{"formula": "the reaction MoO2(acac)2* + O* → MoO2(acac)* + CH3C(O)2CHC(CH3)O* on Mo(321) precovered with 7.8 O per nm²", "case": "1.67 nm² cell, acac: acetylacetonate", "xc": "rev-vdW-DF2", "remark": "this method missed its lab check on clean surfaces' barriers; the layer rearranges into a higher form than its reference, and a lower one may exist; only an estimate, as no saddle converged", "activation barrier from the separately adsorbed reactants [eV]": 2.70}
{"formula": "reaction Ru(Me-amd)* + H* → Ru* + HMe-amd* on Al/Ru-terminated RuAl(110)", "case": "HMe-amd: N,N'-dimethylacetamidine, Me-amd: N,N'-dimethylacetamidinate", "xc": "RPBE//rev-vdW-DF2", "remark": "the saddle is only one stage's, and another may be higher; DFT didn't follow the whole path", "activation barrier from the separately adsorbed reactants [eV]": 2.42}
{"formula": "c-[C(O)CCH2CHCHCHCHCH]* + O* → c-[C(O)CCH2CHCHCCHCH]* + OH* on Rh(100)", "xc": "rev-vdW-DF2", "remark": "this method missed its lab check; a lower path, on which other bonds change too, may exist", "activation barrier from the separately adsorbed reactants [eV]": 1.34}
{"formula": "Ni(tmeda)Cl2(ads) + AlH3(ads) → Ni(tmeda)Cl(ads) + AlH3Cl(ads) on Ni2Al3(10-11) with Al termination", "case": "tmeda: tetramethylethylenediamine", "xc": "optB88-vdW//rev-vdW-DF2", "remark": "the same calculation in rev-vdW-DF2 missed its lab check; an earlier saddle may be higher", "activation barrier from the separately adsorbed reactants [eV]": 0.60}